{"compound": "gas-phase dissociative electron attachment e⁻ + GaHEt2 → GaEt2⁻ + H", "method": "ωB97M-V//ωB97X-D3(BJ)", "remark": "not checked against measurements", "thermochemical threshold at 0 K [eV]": 2.35}
{"compound": "the gas-phase dissociative ionization e⁻ + SiCl3(NiPr2) → SiCl2(NiPr2) + Cl⁺ + 2 e⁻", "method": "PBE0-D3(BJ)//ωB97X-D3(BJ)", "remark": "not checked against measurements", "thermochemical threshold at 0 K [eV]": 17.62}
{"compound": "the gas-phase dissociative ionization e⁻ + POBr → PBr + O⁺ + 2 e⁻", "method": "PBE0-D3(BJ)//ωB97X-D3(BJ)", "remark": "not checked against measurements", "thermochemical threshold at 0 K [eV]": 20.03}
{"compound": "gas-phase ion-pair formation e⁻ + nBu → C2H5⁻ + C2H4⁺ + e⁻", "system": "parent molecule: butyl radical", "method": "CCSD(T)//ωB97X-D3(BJ)", "remark": "not checked against measurements", "thermochemical threshold at 0 K [eV]": 11.60}
{"compound": "the gas-phase dissociative ionization e⁻ + AuCl(PF3) → Au(PF3) + Cl⁺ + 2 e⁻", "method": "r2SCAN-D4//ωB97X-D3(BJ)", "remark": "not checked against measurements", "thermochemical threshold at 0 K [eV]": 17.57}
{"compound": "gas-phase dissociative ionization e⁻ + SiF2(OSiMe3) → SiF(OSiMe3)⁺ + F + 2 e⁻", "method": "PBE0-D3(BJ)//ωB97X-D3(BJ)", "remark": "not checked against measurements", "thermochemical threshold at 0 K [eV]": 13.46}
{"compound": "gas-phase electron-impact dissociative ionization e + RuClBr → RuBr⁺ + Cl + 2e", "method": "CCSD(T)//ωB97X-D3(BJ)", "remark": "not checked against measurements", "thermochemical threshold at 0 K [eV]": 12.00}
{"compound": "gas-phase dissociative electron attachment e⁻ + AlMe2(nBu) → AlMe(nBu) + CH3⁻", "method": "CCSD(T)//ωB97X-D3(BJ)", "remark": "not checked against measurements", "thermochemical threshold at 0 K [eV]": 3.50}
{"compound": "dissociative electron ionisation of an isolated BI molecule (products: B, I⁺, 2 e⁻)", "method": "PBE0-D3(BJ)//ωB97X-D3(BJ)", "remark": "not checked against measurements", "thermochemical threshold at 0 K [eV]": 13.84}
{"compound": "the gas-phase dissociative ionization e⁻ + ZrCl2(OtBu) → ZrCl(OtBu) + Cl⁺ + 2 e⁻", "method": "B2GP-PLYP-D3(BJ)//ωB97X-D3(BJ)", "remark": "not checked against measurements; a ground state's spin is unsure", "thermochemical threshold at 0 K [eV]": 18.32}
{"compound": "SrO(g) + e⁻ → Sr(g) + O⁻(g)", "method": "PBE0-D3(BJ)//ωB97X-D3(BJ)", "remark": "not checked against measurements", "thermochemical threshold at 0 K [eV]": 2.86}
{"compound": "appearance of Br⁺ from gaseous SnF2Br2 under electron impact (co-products: SnF2Br + 2 e⁻)", "method": "CCSD(T)//ωB97X-D3(BJ)", "remark": "not checked against measurements", "thermochemical threshold at 0 K [eV]": 14.74}
{"compound": "gas-phase dissociative ionization e⁻ + InH(NEt2) → In(NEt2) + H⁺ + 2 e⁻", "method": "PBE0-D3(BJ)//ωB97X-D3(BJ)", "remark": "not checked against measurements", "thermochemical threshold at 0 K [eV]": 14.65}
{"compound": "the gas-phase dissociative ionization e⁻ + EtSH → C2H5 + SH⁺ + 2 e⁻", "system": "parent molecule: ethanethiol", "method": "CCSD(T)//ωB97X-D3(BJ)", "remark": "not checked against measurements", "thermochemical threshold at 0 K [eV]": 13.44}
{"compound": "gas-phase dissociative ionization e⁻ + Ti(MeCp)Br3 → TiBr3 + MeCp⁺ + 2 e⁻", "method": "r2SCAN-D4//ωB97X-D3(BJ)", "remark": "not checked against measurements; a ground state's spin is unsure", "thermochemical threshold at 0 K [eV]": 11.07}
{"compound": "gas-phase dissociative electron attachment e⁻ + GaCp → Ga⁻ + Cp", "method": "ωB97M-V//ωB97X-D3(BJ)", "remark": "not checked against measurements; an atom's spin-orbit lowering may be too small", "thermochemical threshold at 0 K [eV]": 3.43}
{"compound": "gas-phase electron-impact dissociative ionization e + GeCl2Br2 → GeCl2Br⁺ + Br + 2e", "method": "PBE0-D3(BJ)//ωB97X-D3(BJ)", "remark": "not checked against measurements", "thermochemical threshold at 0 K [eV]": 11.49}
{"compound": "gas-phase dissociative electron attachment e⁻ + Hnacnac → CH3NHC(CH2)CHC(CH3)NCH3 + H⁻", "system": "parent molecule: N,N'-dimethyl-2,4-pentanediimine (enamine)", "method": "B2GP-PLYP-D3(BJ)//ωB97X-D3(BJ)", "remark": "not checked against measurements; spin-contaminated", "thermochemical threshold at 0 K [eV]": 3.24}
{"compound": "gas-phase ion-pair formation e⁻ + SnCl4(py) → SnCl3(py)⁺ + Cl⁻ + e⁻", "system": "py: pyridine", "method": "ωB97M-V//ωB97X-D3(BJ)", "remark": "not checked against measurements", "thermochemical threshold at 0 K [eV]": 6.20}
{"compound": "gas-phase dissociative electron attachment e⁻ + Rh(Me-amd)(cod) → Rh(Me-amd)⁻ + cod", "system": "Me-amd: N,N'-dimethylacetamidinato, cod: 1,5-cyclooctadiene", "method": "r2SCAN-D4//ωB97X-D3(BJ)", "remark": "not checked against measurements; a ground state's spin is unsure", "thermochemical threshold at 0 K [eV]": 3.64}
{"compound": "gas-phase dissociative ionization e⁻ + Ti(vinyl)(OMe)3 → Ti(OMe)3 + C2H3⁺ + 2 e⁻", "method": "B2GP-PLYP-D3(BJ)//ωB97X-D3(BJ)", "remark": "not checked against measurements", "thermochemical threshold at 0 K [eV]": 11.45}
{"compound": "gas-phase dissociative ionization e⁻ + Hf(iPr)Cl3 → HfCl3⁺ + iPr + 2 e⁻", "method": "B2GP-PLYP-D3(BJ)//ωB97X-D3(BJ)", "remark": "not checked against measurements", "thermochemical threshold at 0 K [eV]": 10.83}
{"compound": "the gas-phase dissociative ionization e⁻ + Bi(NMe2) → Bi + NMe2⁺ + 2 e⁻", "method": "r2SCAN-D4//ωB97X-D3(BJ)", "remark": "not checked against measurements; a ground state's spin is unsure; the ion is taken intact, though it has a lower isomer", "thermochemical threshold at 0 K [eV]": 10.05}
{"compound": "gas-phase dissociative electron attachment e⁻ + HfCl3(NEtMe) → HfCl3 + NEtMe⁻", "method": "r2SCAN-D4//ωB97X-D3(BJ)", "remark": "not checked against measurements", "thermochemical threshold at 0 K [eV]": 3.53}
{"compound": "gas-phase dissociative electron attachment e⁻ + GaH(NMe2) → Ga(NMe2) + H⁻", "method": "ωB97M-V//ωB97X-D3(BJ)", "remark": "not checked against measurements", "thermochemical threshold at 0 K [eV]": 0.51}
{"compound": "electron-impact ion-pair formation from gas-phase Pt(CO)2(PH3) producing Pt(CO)2⁻ and PH3⁺", "method": "ωB97M-V//ωB97X-D3(BJ)", "remark": "not checked against measurements", "thermochemical threshold at 0 K [eV]": 9.91}
{"compound": "gas-phase dissociative ionization e⁻ + GaHMe → GaMe + H⁺ + 2 e⁻", "method": "ωB97M-V//ωB97X-D3(BJ)", "remark": "not checked against measurements", "thermochemical threshold at 0 K [eV]": 15.01}
{"compound": "the gas-phase dissociative electron attachment e⁻ + BH3(py) → BH2(py) + H⁻", "system": "py: pyridine", "method": "r2SCAN-D4//ωB97X-D3(BJ)", "remark": "not checked against measurements", "thermochemical threshold at 0 K [eV]": 2.16}
{"compound": "the gas-phase dissociative electron attachment e⁻ + GeCl3 → GeCl2⁻ + Cl", "method": "r2SCAN-D4//ωB97X-D3(BJ)", "remark": "not checked against measurements", "thermochemical threshold at 0 K [eV]": 0.60}
{"compound": "gas-phase electron-impact dissociative ionization e + RuHCl2 → RuHCl⁺ + Cl + 2e", "method": "B2GP-PLYP-D3(BJ)//ωB97X-D3(BJ)", "remark": "not checked against measurements", "thermochemical threshold at 0 K [eV]": 12.28}
{"compound": "the gas-phase dissociative electron attachment e⁻ + HfF(NMe2) → HfF⁻ + NMe2", "method": "B2GP-PLYP-D3(BJ)//ωB97X-D3(BJ)", "remark": "not checked against measurements", "thermochemical threshold at 0 K [eV]": 3.98}
{"compound": "gas-phase dissociative ionization e⁻ + MoCl5(NMe3) → MoCl5 + NMe3⁺ + 2 e⁻", "method": "ωB97M-V//ωB97X-D3(BJ)", "remark": "not checked against measurements", "thermochemical threshold at 0 K [eV]": 8.62}